{"compound": "Y3AlO", "space_group": "Pm-3m", "system": "Ta substituting for Y, 1 in 24", "method": "optB88-vdW", "density of states within about 0.4 eV of the Fermi level [states/eV per atom]": 0.572}